crystal	space group	case	measured	functional	calculated energy gap [eV]
Co2Si	P-62m	-	Co2Si (Pnma): band gap = 0 eV (metallic, no gap)	MS2	0.00
A15 Mo3Ge	Pm-3n	-	band gap = 0 eV (A15, a metal, no gap)	hybrid DFT (HSE06)	0.00
Cd4MgHgSe5Te	Cm	-	-	r²SCAN+D3(BJ)	0.91
In2GaAlSe4	C2	+4.5% biaxial strain in the (001) plane, other dimensions held	-	hybrid DFT (HSE06)	2.19
CuAu-ordered copper gallium sulfide	-	-	CuGaS2 (chalcopyrite, I-42d): band gap = 2.38 eV (298 K)	B3PW91	2.04
TiNbGe2As2	P4mm	-	-	HSEsol	0.00
calcium nitride	P-3m1	-	Ca3N2 (α, anti-bixbyite, Ia-3): band gap = 1.55 eV	hybrid DFT (HSE06)	2.74
Ti2VB6	P6/mmm	-	-	r²SCAN-L	0.00
NaLiCdSiS2Se2	P1	-	-	hybrid DFT (HSE06)	2.77
LiYRhBi	F-43m	-	-	PBEsol+DMFT	0.00
Pt4AuCu	P4/mmm	-	-	hybrid DFT (HSE06)	0.00
LaPtIn3	I4mm	-	-	optB88-vdW	0.00